Computed values

| formula | space group | functional | total magnetic moment per atom [μB/atom] |
|---|---|---|---|
| Ba4AuS3 | Pmmm, No. 47 | r2SCAN+rVV10 | 0.04 |
| Ti3MnPd2Al3 | P-62m, No. 189 | r2SCAN meta-GGA | 0.08 |
| Ca2MnO3 | I4/mmm, No. 139 | r2SCAN+U | 0.00 |
| AgMg2GeSe4 | I-42m, No. 121 | r2SCAN+rVV10 | 0.09 |
| Y3ZnAl3 | C2/m, No. 12 | r2SCAN meta-GGA | 0.10 |
| K2MnVCl6 | P21/c, No. 14 | r2SCAN+U | 0.80 |
| EuBi2 | Cmcm, No. 63 | r2SCAN+rVV10 | 0.00 |
| K2EuNb5O15 | Pbam, No. 55 | r2SCAN meta-GGA | 0.26 |